{"compound": "zinc-blende GaP", "space_group": "F-43m, cubic", "system": "Zr_Ga center, charge +1, atom: P with 3 Ga at 2.38 Å and 1 Zr at 2.51 Å, 2.5 Å from the defect", "method": "r²SCAN", "ground-state partial charge on phosphorus from Bader analysis [e]": -1.02, "Δq_Bader(P) relative to the pristine bulk [e]": -0.22}
{"compound": "a Si vacancy with added 4 H near the interface of Si3N4 on Si(001)", "system": "3.8 Å into the Si from interface 1", "method": "HSE", "remark": "one site in one model; one charge is only metastable; this method missed its lab check", "(+2/0) charge transition level above the Si VBM [eV]": -0.23, "(+1/0) charge transition level above the Si VBM [eV]": -0.46}
{"compound": "gas-phase dissociative ionization e⁻ + WO2Et2 → WO2Et + C2H5⁺ + 2 e⁻", "method": "CCSD(T)//ωB97X-D3(BJ)", "remark": "not checked against measurements", "thermochemical threshold Eth(0 K) [eV]": 11.30}
{"compound": "a-GaZnO (Ga:Zn = 1:5)", "system": "O atom (neighbours Ga at 1.85 Å (which has 4 O), Zn at 1.93 Å (4 O), Zn at 2.08 Å (4 O); 2.67 Å from the defect) at interstitial H (charge -1; as H on metal; nearest metals Zn at 1.6 Å, Zn at 1.7 Å, Zn at 2.8 Å, Zn at 3.1 Å and Zn at 3.2 Å)", "method": "r²SCAN", "remark": "not checked against measurements; a learned potential made the glass; usually not the lowest form at this charge; includes a lasting rearrangement of the glass; without the cell's charged background, about 0.2 eV higher per unit of positive charge; with the core hole its sign may differ", "initial-state O 1s core-level shift (CLS) from the mean O binding energy in the defect-free film [eV]": -0.29, "O 1s binding energy shift without final-state effects, relative to the same atom in the absence of the defect [eV]": -0.53}
{"compound": "diamond cubic Si", "system": "nearest-neighbor Ge_Si–Si_i pair, μ_tot(q = +1) = 1 μB, μ_tot(q = 0) = 0 μB, q = +1 in a metastable atomic configuration", "method": "HSE", "remark": "it has rearranged away from the named sites; one charge is never the lowest (negative U)", "mass-weighted atomic displacement between the relaxed +1 and 0 charge states [amu^½ Å]": 4.48, "max. atomic displacement, +1/0 [Å]": 0.59}
{"compound": "scandium ad-atom on a single freestanding sheet of 2H-phase MoSe2", "method": "dielectric-dependent range-separated hybrid r2SCAN", "remark": "the same atoms are lower as another defect; such values missed their lab check", "trap level Et − Ev (+1/0) [eV]": 1.65, "trap depth Ec − Et (+1/0) [eV]": 0.79, "ε(+1/0) − E_vac [eV]": -4.33, "trap level Et − Ev (0/-1) [eV]": 2.14, "trap depth Ec − Et (0/-1) [eV]": 0.30, "ε(0/-1) − E_vac [eV]": -3.85}
{"compound": "clean m-HfO2(-111)", "system": "O atom (in C2F3O2; bonded to C, and to Hf of the surface; one of 2 alike) of reacted CF3COOH (split into C2F3O2 (on Hf) and H (on O)), areal coverage of 0.76 per square nanometer", "method": "r2SCAN+rVV10", "remark": "other products may be lower", "r(O-C) [Å]": 1.24, "distance from adsorbate O to the bonded surface Hf atom [Å]": 2.20, "vertical offset Δz from the highest non-H atom of the pre-adsorption surface [Å]": 0.9}
{"compound": "Dy2O3", "space_group": "Ia-3", "system": "Br on O's site", "method": "HSE", "remark": "a lower state may be missing; a further charge may be stable; this method missed its lab check", "highest thermodynamically stable charge state [e]": 1}
{"compound": "the aqueous cleavage of the Si-O bond of Si(OH)3-OSi(CH3)3 (a cluster model of a silylated oxide or low-k film) by H3PO4", "system": "3 further explicit waters, etchant at 1 mol/L, an alternative to the lowest path found, associative path", "method": "PBE0-D3(BJ)/SMD//B3LYP-D4", "remark": "this method missed its lab check", "Gibbs free energy barrier at 25 °C (largest rise from the reactants or any preceding minimum) [kJ/mol]": 73.3}
{"compound": "reaction ZrHCp2Cl* + H* → ZrCp2Cl* + H2* on Al-terminated D023-ZrAl3(110)", "method": "r2SCAN+rVV10//rev-vdW-DF2", "remark": "this method puts whole depositions too far uphill", "ΔrE for separately adsorbed species [eV]": 0.83}
{"compound": "a C dangling bond (backed by three Si, a C adatom over a second-layer C) with B in place of the C near the interface of SiO2 on the polar faces of 4H-SiC", "system": "0.4 Å into the amorphous SiO2 from interface 1, the Si face, (0001), of 4H-SiC against SiO2", "method": "r²SCAN", "remark": "one site in one model; shallow levels aren't counted", "stable charge state q for all Fermi levels in the 4H-SiC gap [e]": 0.00}
{"compound": "oxidative addition Ir(CH2CHCH2)(CO)3(g) + SiH4(g) → IrH(CH2CHCH2)(SiH3)(CO)3(g)", "method": "ωB97X-D3(BJ)", "distance in the product between the formerly bonded Si and H atoms [Å]": 2.61, "MBO(Si···H) for the cleaved bond in the product": 0.10, "distance between the newly bonded Ir and Si atoms in the product [Å]": 2.40, "Mayer bond order between the newly bonded Ir and Si atoms in the product": 0.75, "distance between the newly bonded Ir and H atoms in the product [Å]": 1.62, "Mayer bond order between the newly bonded Ir and H atoms in the product": 0.76}